First-principles data

Calculations on CdO in Fm-3m (+2% biaxial strain in the (001) plane) with DFT (PBEsol) yield a density of states within about 0.2 eV of the Fermi level of 0.176 states/eV per atom, a mean Fermi velocity of 2.347 10⁵ m/s, an energy relative to the unstrained cell of 6.018 meV/atom and a mean in-plane stress, positive in tension of 3.552 GPa. With HSE12+SOC, we obtain for orthorhombic Au2Cu3NiGa2 in No. 38 (in the Au2Cu3NiSn2 lattice) a density of states within about 0.2 eV of the Fermi level of 0.290 states/eV per atom. Calculations on tetragonal TaMo6 in No. 139 with mBEEF yield a density of states within about 0.2 eV of the Fermi level of 0.485 states/eV per atom. With HSE06 hybrid DFT, we obtain for monoclinic Ca2Pt2In in No. 15 (under biaxial strain of +0.5% in the (100) plane) a density of states within about 0.2 eV of the Fermi level of 0.276 states/eV per atom, an energy relative to the unstrained cell of 0.397 meV/atom and a mean in-plane stress, positive in tension of 0.545 GPa. With DFT (PBEsol), we obtain for hexagonal Ti4GeC2Se in No. 187 (in the Ti4SnC2Se lattice) a density of states within about 0.2 eV of the Fermi level of 0.429 states/eV per atom. Calculations on EuPtAs2 in Cmcm with DFT (PBEsol) yield a density of states within about 0.2 eV of the Fermi level of 0.940 states/eV per atom, a spin polarisation near the Fermi level of 66.81 % and a largest spin moment on one atom of 6.514 μB. Calculations on Ca2Au4Zn3Ga in P-4m2 with DFT (PBEsol) (remark: doubtful) yield a density of states within about 0.2 eV of the Fermi level of 0.415 states/eV per atom. Calculations on hexagonal AuPb in No. 194 (in the AuSn lattice) with r2SCAN meta-GGA yield a density of states within about 0.2 eV of the Fermi level of 0.288 states/eV per atom, a mean Fermi velocity of 13.33 10⁵ m/s, a shear modulus (Hill average) of 19.18 GPa, a Young's modulus (Hill average) of 54.54 GPa, an elastic constant C11 of 128.5 GPa and an elastic constant C12 of 115.3 GPa. With r2SCAN+SOC, we obtain for Ti4Ge2SnPb in P2/m a density of states within about 0.2 eV of the Fermi level of 0.564 states/eV per atom. Calculations on orthorhombic Co3Zn in No. 44 (in the Rh3Zn lattice) with DFT (PBEsol) yield a density of states within about 0.2 eV of the Fermi level of 1.298 states/eV per atom, a mean Fermi velocity of 1.889 10⁵ m/s, a spin polarisation near the Fermi level of -72.12 % and a largest spin moment on one atom of 1.731 μB. With r2SCAN meta-GGA, we obtain for tetragonal Ti2Si in No. 140 a density of states within about 0.2 eV of the Fermi level of 0.446 states/eV per atom. Calculations on orthorhombic ordered MnAl1.5Ga1.5 in No. 21 (under biaxial strain of +2.4% in the (001) plane) with DFT (PBEsol) yield a density of states within about 0.2 eV of the Fermi level of 0.357 states/eV per atom, a spin polarisation near the Fermi level of 59.98 %, a largest spin moment on one atom of 2.088 μB and a mean in-plane stress, positive in tension of 5.029 GPa. Calculations on CaF2-type NiSi2 (under biaxial strain of +1.5% in the (001) plane) with r2SCAN meta-GGA yield a density of states within about 0.2 eV of the Fermi level of 0.273 states/eV per atom, a mean Fermi velocity of 6.735 10⁵ m/s, an energy relative to the unstrained cell of 1.933 meV/atom and a mean in-plane stress, positive in tension of 2.193 GPa. With r2SCAN meta-GGA, we obtain for tetragonal Fe4AlSi3 in No. 123 (under biaxial strain of -1.6% in the (100) plane) a density of states within about 0.2 eV of the Fermi level of 0.330 states/eV per atom, an energy relative to the unstrained cell of 9.610 meV/atom and a mean in-plane stress, positive in tension of -9.479 GPa. With MS1, we obtain for cubic Nb2TaMo in No. 225 a density of states within about 0.2 eV of the Fermi level of 1.063 states/eV per atom and a mean Fermi velocity of 6.031 10⁵ m/s. With rev-vdW-DF2, we obtain for monoclinic CaLaY2Te4 in No. 10 a density of states within about 0.2 eV of the Fermi level of 0.513 states/eV per atom. Calculations on trigonal ScNb3C2P2 in No. 156 (uniaxial strain ε = +1% along [1-100]) with HSE06 hybrid DFT yield a density of states within about 0.2 eV of the Fermi level of 0.187 states/eV per atom, an energy relative to the unstrained cell of 1.101 meV/atom and a uniaxial stress, positive in tension of 2.742 GPa. Calculations on tetragonal Zr4Fe2IrRh in No. 123 with DFT (PBEsol) yield a density of states within about 0.2 eV of the Fermi level of 0.645 states/eV per atom, a spin polarisation near the Fermi level of 34.45 % and a largest spin moment on one atom of 1.331 μB. Calculations on rhombohedral Ru3CuGa4 in No. 166 (8 GPa) with AM05 yield a density of states within about 0.2 eV of the Fermi level of 0.261 states/eV per atom. Calculations on tetragonal Fe2CuAlC in No. 123 with HSE06 hybrid DFT yield a density of states within about 0.2 eV of the Fermi level of 0.302 states/eV per atom, a spin polarisation near the Fermi level of -40.03 % and a largest spin moment on one atom of 2.620 μB. Calculations on hexagonal HfPdP in No. 189 with HSE06 hybrid DFT yield a density of states within about 0.2 eV of the Fermi level of 0.406 states/eV per atom. Calculations on In4PSb3 in R3m (-2.25% uniaxial strain along [0001]) with DFT (PBEsol) yield a density of states within about 0.2 eV of the Fermi level of 0.059 states/eV per atom, an energy relative to the unstrained cell of 3.822 meV/atom and a uniaxial stress, positive in tension of -1.649 GPa. Calculations on ScSi2 in I41/amd with HSE06 hybrid DFT yield a density of states within about 0.2 eV of the Fermi level of 0.299 states/eV per atom. Calculations on rhombohedral Nb2V3Fe in No. 166 (under biaxial strain of -1.6% in the (0001) plane) with r2SCAN meta-GGA yield a density of states within about 0.2 eV of the Fermi level of 0.871 states/eV per atom, an energy relative to the unstrained cell of 6.617 meV/atom and a mean in-plane stress, positive in tension of -4.461 GPa. Calculations on tetragonal NbCo4Ti5 in No. 123 with OFR2 yield a density of states within about 0.2 eV of the Fermi level of 0.759 states/eV per atom, a spin polarisation near the Fermi level of 36.18 % and a largest spin moment on one atom of 1.112 μB. With r2SCAN meta-GGA, we obtain for tetragonal WRh2Al in No. 123 (under biaxial strain of +2% in the (100) plane) a density of states within about 0.2 eV of the Fermi level of 0.310 states/eV per atom, a mean Fermi velocity of 6.128 10⁵ m/s, an energy relative to the unstrained cell of 17.85 meV/atom and a mean in-plane stress, positive in tension of 9.984 GPa. With v2-sregTM, we obtain for cubic W6InSn in No. 200 (in the Nb6InSn lattice) a density of states within about 0.2 eV of the Fermi level of 0.622 states/eV per atom. Calculations on rhombohedral KVS2 in No. 160 with DFT (PBEsol) yield a density of states within about 0.2 eV of the Fermi level of 1.050 states/eV per atom, a mean Fermi velocity of 0.793 10⁵ m/s, a spin polarisation near the Fermi level of 99.96 % and a largest spin moment on one atom of 1.851 μB. Calculations on cubic Ni8N in No. 225 (ferromagnetic (001) planes stacked antiferromagnetically) with TASK yield a density of states within about 0.2 eV of the Fermi level of 1.347 states/eV per atom, a spin polarisation near the Fermi level of -60.47 % and a largest spin moment on one atom of 0.842 μB. Calculations on tetragonal BaRu2AsP in No. 107 with rSCAN yield a density of states within about 0.2 eV of the Fermi level of 0.338 states/eV per atom. With AM05, we obtain for monoclinic Sc3Ni4Zn2 in No. 12 a density of states within about 0.2 eV of the Fermi level of 0.579 states/eV per atom. Calculations on cubic CoSn in No. 221 with MS2 yield a density of states within about 0.2 eV of the Fermi level of 0.293 states/eV per atom, a mean Fermi velocity of 6.374 10⁵ m/s, a spin polarisation near the Fermi level of 22.09 % and a largest spin moment on one atom of 1.031 μB.